Calculated properties

Task: estimate the rVV10 result for AsSb₃Se₄Te₂ [R3m].
Answer: volume 28.9 Å³/atom